Calculated properties

According to optB88-vdW//rev-vdW-DF2, the reaction chain-C6* → CCCC* + C2* on Si-terminated PtSi(011) (axes b < a < c) (chain-C6: a chain of bare carbon atoms) (remark: the same calculation in rev-vdW-DF2 missed its lab check) has an Ea from the adsorbed reactant of 2.06 eV. According to r2SCAN+rVV10//rev-vdW-DF2, the decomposition of chemisorbed or physisorbed Hf(NH)Cl to surface-bound Hf(NH) and Cl on Hf/N-terminated HfN(100) (remark: the same calculation in rev-vdW-DF2 missed its lab check; the program warned about an electronic state) has an Ea from the adsorbed reactant of 1.06 eV. At the optB88-vdW//rev-vdW-DF2 level, MoO₂Br₂(a) → MoOBr₂(a) + O(a) on the Mo(110) surface with a preadsorbed hydrogen density of 5.3 atoms/nm² (1.12 nm² cell) (remark: the same calculation in rev-vdW-DF2 missed its lab check on clean surfaces' barriers; it may split as it lands; the barrier may be too high, as the path starts above the reactants' lowest state) shows an Ea from the adsorbed reactant of 0.60 eV. According to optB88-vdW//rev-vdW-DF2, the reaction Al(hfac)(CH3)2* → Al(hfac)(CH3)* + CH3* on Ru(0001) (hfac: hexafluoroacetylacetonate) (remark: the same calculation in rev-vdW-DF2 missed its lab check) has an Ea from the adsorbed reactant of 0.12 eV and an apparent activation barrier, referenced to the gas-phase reactant of -2.62 eV. According to rev-vdW-DF2, the reaction AlH(EtCp)* → Al(EtCp)* + H* on Al-terminated RuAl(100) (remark: this method missed its lab check; the top lies below the separated reactants or products) has an Ea from the adsorbed reactant of 0.58 eV. According to optB88-vdW//rev-vdW-DF2, the reaction Si2* → 2 Si* on Al-terminated γ-TiAl(110) (remark: the same calculation in rev-vdW-DF2 missed its lab check; the saddle has no imaginary mode on a rigid slab) has an Ea from the adsorbed reactant of 0.52 eV. At the optB88-vdW//rev-vdW-DF2 level, splitting of surface-bound AlH(acac) into AlH* and acac* at Co(0001) (acac: acetylacetonate) (remark: the same calculation in rev-vdW-DF2 missed its lab check) shows an Ea from the adsorbed reactant of 1.62 eV. According to RPBE//rev-vdW-DF2, the reaction Ta(NH3)I4* → Ta(NH2)I4* + H* on N-terminated ε-TaN(10-11) (remark: only an estimate, as no saddle converged; further bonds break past the saddle) has an Ea from the adsorbed reactant of 0.88 eV.